At the HSE12s level, InGa5BP7 [R3m] shows a cell volume per atom of 19.8 Å³/atom.
According to r²SCAN, AuLaSi [P6$_{3}$/mmc] has an E$_{form}$ of -0.94 eV/atom.
At the PBEsol level, CuNi$_{4}$Zr [F$\bar{4}$3m] shows a free-carrier plasma energy averaged over all directions of 3.702 eV, a bulk resistivity × MFP, directional mean of 11.88 10⁻¹⁶ Ω m², a Poisson's ratio (Voigt–Reuss–Hill average) of 0.296, a longitudinal sound speed in the polycrystalline material of 6.071 km/s, a transverse sound velocity v$_{t}$ of the polycrystalline aggregate of 3.267 km/s and a Debye temperature from elastic constants of 471.9 K.
At the LDA level, Sc$_{2}$O$_{2}$S [P$\bar{3}$m1] shows a hole effective mass m$_{h}$* harmonically averaged over directions of 0.693 mₑ.
At the BEEF-vdW level, B27 HfB shows a density of states N(E) averaged over approximately E$_{F}$ ± 0.2 eV of 0.436 states/eV per atom.
According to r²SCAN, ordered BaHf$_{0.5}$Zr$_{0.5}$O$_{3}$ [Fm$\bar{3}$m] (-3% (001) biaxial strain) (remark: without LO-TO splitting) has a top zone-centre optical mode of 893 cm^-1.
At the optB88-vdW level, ordered Ga$_{0.8}$Al$_{0.2}$N [I$\bar{4}$m2] shows an E$_{form}$ of -0.79 eV/atom.
At the HSE06 level, In$_{2}$ScLaO$_{6}$ [R$\bar{3}$] shows a computed band-gap energy of 4.42 eV.
At the MS-B86bl level, WNbTiN$_{3}$ [P$\bar{6}$] shows an E$_{form}$ of -0.95 eV/atom.
According to HSE06, SbVO$_{4}$ [C2] has a cell volume per atom of 17.8 Å³/atom.
According to r²SCAN, LiSrZnF6 [P312] (+1.5% biaxial strain in the (0001) plane) (remark: without LO-TO splitting) has a top zone-centre optical mode of 461 cm^-1.
At the HISS level, CuTi$_{6}$Te$_{2}$ [P$\bar{6}$2m] (remark: doubtful: the average over energy may be far from the value at the Fermi level itself, and can even change the other way) shows a density of states N(E) averaged over approximately E$_{F}$ ± 0.2 eV of 0.303 states/eV per atom.